Simulation summary

The (11$\bar{2}$1) facet of ErIrSn (space group P$\bar{6}$2m) was studied in r²SCAN, where its γ$_{surf}$ equals 1.28 J/m2.